Simulation summary

| crystal | symmetry | system | functional | remark | result |
|---|---|---|---|---|---|
| reaction Rh(Cp)* → Rh* + (Cp)* on Rh(111) | - | - | rev-vdW-DF2 | DFT didn't follow the whole path | Rh-C distance in the transition state (breaking bond) 2.08 Å; magnitude of the transition state's imaginary frequency (rigid slab) 82 cm-1; net Bader charge on the adsorbate in the transition state -0.09 e; zero-point correction to the forward barrier -0.08 eV |
| gaseous W(CO)2(NO) | - | name: dicarbonyl(nitrosyl)tungsten | ωB97M-V without VV10//ωB97X-D3(BJ) | - | dipole moment 5.26 D |
| Ge (germanium) | - | substitutional Mo | HSE06 | a charge may not be stable; a further charge may be stable; this method missed its lab check | highest stable charge 0.00 e; lowest stable charge -1 e |
| W(110) with a terrace F density of 8.0 per nm² | - | etch step *WO2F + *F → WO2F2(g) (the W is an adatom, and takes F from the terrace), simulation cell with a 1.13 nm² cross-section parallel to the surface | rev-vdW-DF2//r²SCAN+rVV10 | not checked against measurements | reaction energy (to the separated products) 3.25 eV; reaction energy (to the adsorbed products, before desorption) 0.12 eV; desorption energy of the gaseous product 3.13 eV |
| dissociative ionization of gaseous GeF4(PH3) to GeF4⁺ + PH3 + 2e⁻ by electron impact | - | - | r²SCAN-D4//ωB97X-D3(BJ) | not checked against measurements | thermochemical threshold energy at 0 K 14.46 eV |
| phosphosilicate glass (P/Si molar ratio 0.125, simulated as Si32P4O74) | - | one CO2 molecule | PBE0-D3(BJ) on r²SCAN+rVV10 geometries | not checked against measurements; the glass is a bond-switching model; in some cells what the saddle joins is unconfirmed, or the barrier is only a lower bound for its path | barrier to permeation (highest point of the easiest path through the glass, relative to the free gas, median over 5 cells) 0.77 eV; barrier to diffusion (highest point of the easiest path through the glass, relative to the lowest site, median over 5 cells) 1.18 eV |
| reaction of the HF2⁻ anion with Si(OH)3–OSiH3 (model compound for SiO2) that cleaves the Si–O linkage in water | - | 1 further explicit water, etchant at 1 mol/L, associative path | ωB97M-V/C-PCM//B3LYP-D4 | this method missed its lab check; with so few waters the separated reactants lie too high, so the etchant seems too reactive | Gibbs energy barrier at 25 °C (largest rise from the reactants or any minimum reached first) 41.2 kJ/mol; log10 of the Eyring rate per bond in s⁻¹ (25 °C, 1 mol/L of etchant) 5.6 |
| one HF molecule on free-standing monolayer 1H-WS2 with two S vacancies, one in each face and as close as they can be | - | - | RPBE-D3(0) on r²SCAN+rVV10 geometries | r2SCAN+rVV10 missed its lab check on the few such cases measured; the molecule can also react with the sheet | adsorption energy (in its physisorption well, negative if bound) -0.319 eV |
| OH-terminated a-InGaZnO4, 6.9 OH/nm² | - | etch step HCl(g) → Cl (held as an anion, near the surface but with no covalent bond to it) + H (on 1 O) (HCl splitting its H-Cl bond, starting over Ga and O), simulation cell with a 1.16 nm² cross-section parallel to the surface | RPBE//r²SCAN+rVV10 | not checked against measurements; one patch of a glass that a learned potential made; other bonds change too; the surface is metastable, as it has a lower form | energy of the same dissociation (from the separated reactants to its lowest product found, which may be bonded otherwise than in the equation) -1.37 eV |
| H/Si(111) at a coverage of one H on every top-layer Si atom | - | etch step (*Si)3Si• + FNO(g) → (*Si)3SiF + NO(g) (the dangling bond taking F from FNO), computational cell spanning 1.15 nm² in the surface plane | RPBE//r²SCAN+rVV10 | not checked against measurements; other bonds change too | reaction energy (from the separated reactants to the separated products) -2.52 eV; reaction energy (from the separated reactants to the adsorbed products, before desorption) -2.41 eV; desorption energy of the gaseous product -0.11 eV |
| the gas-phase reaction Al(CH2CHCH2)(C2H5)2 → Al(CH2CHCH2)(C2H5) + C2H5 | - | - | CCSD(T)//PBE0-D3(BJ) | not checked against measurements | reaction enthalpy at 298 K 307.6 kJ/mol |
| gaseous TiCl3(NSi2H6) | - | name: trichloro(disilylamido)titanium | binary-encounter-Bethe (BEB) theory on Hartree-Fock orbitals with an ωB97M-V threshold | not checked against measurements; Hartree-Fock's electronic state may differ from DFT's | peak total electron-impact ionization cross section 20.9 Å²; electron energy at the peak of the ionization cross section 72 eV |
| reaction of the H2F3⁻ anion with Si(OH)2F–OSi(OH)3 (model compound for SiO2) that cleaves the Si–O linkage in water | - | associative alternative to the lowest reaction path identified, at 1 M etchant with 3 more explicit waters | LC-ωPBE-D3(BJ)/SMD//B3LYP-D4 | this method missed its lab check | Gibbs energy barrier at 25 °C (largest rise from the reactants or any minimum reached first) 33.2 kJ/mol |
| interstitial fluorine in amorphous indium zinc oxide (In:Zn = 5:1) | - | Fermi level at the conduction band edge, relative to ½F2 | r2SCAN | a learned potential made the glass; not checked against measurements | standard deviation over sites of the formation energy (charge -1) 0.26 eV |
| gas-phase reaction Ir(acac)3 + H2 → IrH(acac)2 + Hacac | - | acac: acetylacetonato | PBE0-D3(BJ) | not checked against measurements | reaction enthalpy at 298 K 64.4 kJ/mol; reaction entropy at 298 K and 1 bar 103 J/(mol K) |
| interstitial O in amorphous Ga-Zn oxide (Ga:Zn = 5:1) | - | at a site where it rests at charge 0 as a peroxide ion, with O bonded to Ga at 1.82 Å, and O bonded to Zn at 1.92 Å, Ga at 1.92 Å, Fermi level at the conduction band minimum, against ½O2 | DD-PBE0 | a learned potential made the glass; not checked against measurements, and a related check on crystals missed; one site in one model | formation energy (charge 0) 1.37 eV; formation energy (charge -2) -3.16 eV |
| amorphous TiO2 with 4.1 OH per nm², carrying the product of O-H* + MoCl5 → O-MoCl4* + HCl | - | reaction MoCl4* + H2 → MoHCl3* + HCl, 1.46 nm² cell, gas at 10 Pa | transition-state theory on r²SCAN+rVV10 | not checked against measurements; one patch of a glass that a learned potential made | log10 of the net rate per site in s⁻¹, ignoring competing reactions (150 °C) -12.9; log10 of the net rate per site in s⁻¹, ignoring competing reactions (250 °C) -9.4; log10 of the net rate per site in s⁻¹, ignoring competing reactions (350 °C) -7.0; log10 of the net rate per site in s⁻¹, ignoring competing reactions (450 °C) -5.3 |
| Re_Mo defect in a free-standing 2H-MoS2 monolayer | - | - | r²SCAN+rVV10 | the carrier is lower when delocalised; such values missed their lab check | transition level above valence band (0/-1) 2.11 eV; transition level below conduction band (0/-1) -0.34 eV; transition level relative to the vacuum level (0/-1) -4.05 eV |
| gas-phase reaction BCl2(NHtBu) → BCl2 + NHtBu | - | - | CCSD(T)//PBE0-D3(BJ) | not checked against measurements | bond dissociation enthalpy at 298 K 539.5 kJ/mol |
| reaction of the OH⁻ anion with SiHF2–GeH3 (model compound for SiGe) that cleaves the Si–Ge linkage in water | - | associative alternative to the lowest reaction path identified, at 1 M etchant with 3 more explicit waters | ωB97M-V/SMD//B3LYP-D4 | this method missed its lab check; rough, as a constrained structure stands in for a saddle; ωB97M-V's barriers for Ge and SiGe are far above those from measured etch rates | Gibbs energy barrier at 25 °C (largest rise from the reactants or any minimum reached first) 41.3 kJ/mol |
| cubic cadmium sulfide | No. 216 | Li-on-Cd substitution | HSE06 | - | distance from the Li atom to its nearest neighbour, S (charge +1) 2.35 Å; displacement of the Li atom from the lattice site (charge +1) 0.53 Å |
| the reaction Al(CH3CH(CH2)CH3)2(Cp)* → Al(CH3CH(CH2)CH3)(Cp)* + CH3CH(CH2)CH3* on Al-terminated RuAl(100) | - | - | harmonic transition-state theory on r²SCAN+rVV10//rev-vdW-DF2 | the same calculation in rev-vdW-DF2 missed its lab check on barriers | log10 of the forward rate constant in s⁻¹ (200 °C) 4.0; log10 of the forward rate constant in s⁻¹ (300 °C) 5.6; log10 of the forward rate constant in s⁻¹ (400 °C) 6.6; log10 of the backward rate constant in s⁻¹ (300 °C, per site at unit coverages) 5.1; log10 of the reaction probability per collision from the gas (300 °C) 0.0 |
| gaseous Sn(SiH3)4 | - | name: tetrakis(silyl)tin | ωB97M-V//ωB97X-D3(BJ) | - | Si 3p share of the orbital emptied by vertical ionization 45 %; Sn 5p share of the orbital emptied by vertical ionization 34 %; H 1s share of the orbital emptied by vertical ionization 14 %; root-mean-square radius of the orbital emptied by vertical ionization 2.4 Å |
| dissociation of adsorbed CNH2 into CNH* and H* on Si-terminated t-MoSi2(112) (tetragonal) | - | - | optB88-vdW//rev-vdW-DF2 | not checked against measurements | reaction energy (each species adsorbed separately) -0.17 eV |
| amorphous InGaZnO_x (In/Ga/Zn molar ratio 1/3/6) | - | Zn atom (bonded to 5 O; 3.19 Å from the defect) at interstitial H (charge -1; as H on metal; nearest metals Ga at 1.6 Å, Zn at 1.9 Å, Ga at 2.5 Å, Zn at 3.2 Å and Zn at 3.5 Å) | r2SCAN | such values missed their lab check; a learned potential made the glass; usually not the lowest form at this charge | quadrupole coupling C_Q of ⁶⁷Zn -15.5 MHz; field-gradient asymmetry η 0.68 |
| water-induced Si–H scission in the Si model cluster Si(SiH3)2F-H under aqueous conditions | - | extra explicit H2O: 3, medium: pure water, mechanism: associative | ωB97M-V/SMD//B3LYP-D4 | this method missed its lab check | Gibbs energy barrier at 25 °C (largest rise from the reactants or any minimum reached first) 75.8 kJ/mol; log10 of the Eyring rate per bond in s⁻¹ (25 °C, in pure water) -0.5 |
| gaseous GaMe(AsH3) | - | name: (arsine)(methyl)gallium | ωB97M-V//ωB97X-D3(BJ) | not checked against measurements | vertical ionization energy 7.48 eV; adiabatic ionization energy 7.10 eV |
| gaseous C6H5Br | - | name: bromobenzene | B2GP-PLYP-D3(BJ)//ωB97X-D3(BJ) | not checked against measurements | adiabatic electron affinity 0.03 eV; anion vertical detachment energy 2.23 eV |
| gaseous GaCl2(NH2) | - | name: amidodichlorogallium | binary-encounter-Bethe (BEB) theory on Hartree-Fock orbitals with an ωB97M-V threshold | not checked against measurements | total electron-impact ionization cross section at 100 eV 10.8 Å²; total electron-impact ionization cross section at 200 eV 8.70 Å²; total electron-impact ionization cross section at 500 eV 5.28 Å²; total electron-impact ionization cross section at 1000 eV 3.28 Å² |
| InAs(110) (clean surface) | - | surface As atom (bonded to 3 In; level with the surface's top heavy atom; one of 6 alike) | r²SCAN+rVV10 | - | shortest bond length As-In 2.61 Å; longest bond length As-In 2.66 Å |
| interstitial O inside the layer in free-standing monolayer BiOCl | - | - | r²SCAN+rVV10 + spin-orbit coupling | the same atoms are lower as another defect; such values missed their lab check | transition level above valence band (0/-1) 3.15 eV; transition level below conduction band (0/-1) -0.30 eV; transition level relative to the vacuum level (0/-1) -4.59 eV; transition level above valence band (+2/0) 0.23 eV; transition level below conduction band (+2/0) 2.62 eV; transition level relative to the vacuum level (+2/0) -7.51 eV |
| the gas-phase ion-pair formation e⁻ + SnF3Cl → SnF3⁺ + Cl⁻ + e⁻ | - | - | PBE0-D3(BJ)//ωB97X-D3(BJ) | not checked against measurements | thermochemical threshold energy at 0 K 10.13 eV |